At the PBEsol level, TiAuAl2 (P4/mmm) shows a Debye temperature from elastic constants of 400.5 K.

At the HISS level, Hg2BeMgS4 (I-42m) shows a Debye temperature from elastic constants of 268.9 K.

At the PBEsol level, IrPdCuGa (F-43m) shows a Debye temperature from elastic constants of 325.9 K.

According to vdW-DF2, ZnRh2Mo (P4/mmm) has a Debye temperature from elastic constants of 374.5 K.

At the PBEsol level, RbCsS (P4_2/mmc) shows a Debye temperature from elastic constants of 133.6 K.

According to HISS, GePb3C3Sn (Amm2) has a Debye temperature from elastic constants of 299.9 K.

At the PET-OMat-S (machine-learned potential) level, In4PAsSb2 (Pmm2) shows a Debye temperature from elastic constants of 211.9 K.

According to PBEsol, PbGa2MgN4 (I-42m) has a Debye temperature from elastic constants of 454.2 K.